GGA-PBEsol gives MoB [Pnma] a density of states within about 0.4 eV of the Fermi energy of 0.539 states/eV per atom, a Hill-averaged shear modulus G$_H$ of 148.9 GPa, a VRH Young's modulus of 387.9 GPa, a Poisson's ratio from the Hill-averaged bulk and shear moduli of 0.302, a v$_L$ (polycrystal) of 7.777 km s⁻¹ and a polycrystalline shear wave velocity of 4.141 km s⁻¹. Experiment gives MoB (α, I41/amd) a Young's modulus of 345 GPa (298 K).

r2SCAN+SOC gives W$_{Sc}$ (next to 3 C) in Sc$_8$C$_3$O [No. 166] (site fraction 1/16) a density of states within about 0.4 eV of the Fermi energy of 0.594 states/eV per atom.

r²SCAN predicts that Pd$_{18}$Tl$_2$In$_{25}$ [No. 160] (two widely spaced dopants) has a density of states within about 0.4 eV of the Fermi energy of 0.260 states/eV per atom and an E(pair) − E(isolated defects) of 0.008 eV.

BLYP predicts that rock-salt GaAs [Fm-3m] has a density of states within about 0.4 eV of the Fermi energy of 0.516 states/eV per atom.

optPBE-vdW predicts that B$_{N}$ (site 4 of 8) in Ti$_2$Mo$_5$CrN$_8$ [No. 156] (doped with 3.12% boron) has a density of states within about 0.4 eV of the Fermi energy of 0.520 states/eV per atom, a spin polarization near E$_F$ of -0.40 %, a total spin magnetic moment of the cell of 1.52 μB and a largest atomic spin magnetic moment of 0.199 μB.

r2SCAN+SOC predicts that neutral V$_{Pt}$ in PtCu$_6$ [No. 166] (28-atom simulation cell) has a density of states within about 0.4 eV of the Fermi energy of 0.309 states/eV per atom.

HSE predicts that neutral V$_{C}$ in TiFe$_3$C [No. 221] (35-atom simulation cell) has a density of states within about 0.4 eV of the Fermi energy of 0.258 states/eV per atom.

MS-PBEl gives CdI2-type palladium ditelluride a density of states within about 0.4 eV of the Fermi energy of 0.448 states/eV per atom.